Simulation summary

Crystal; Space group; Case; Functional; Remark; Result
bare AlN(10-10); -; "F atom (bonded to Al of the surface; F-surface Al 1.66 Å) of reacted NF3 (split into N (on N) and 3 × F (on Al)), coverage 1.08 per nm²"; r2SCAN on r2SCAN+rVV10 geometries; other products may be lower; "initial-state Bader charge of F (no core hole) -0.87 e; F Bader charge (core-hole state, incl. hole charge) -0.01 e; core-hole-induced increase in the adsorbate's Bader electron count (overestimates CT) 0.12"
VSi2 (vanadium disilicide); P6222; -; r2SCAN + defect scattering theory; "not checked against measurements; only the initial slope, as a whole at.% may add far less"; "off-stoichiometry residual resistivity coefficient per at.% V excess, for V atoms occupying Si sites at low defect concentration 58.8 μΩ cm; residual resistivity per at.% excess Si in the dilute limit, with V vacancies as the compensating defect 105 μΩ cm"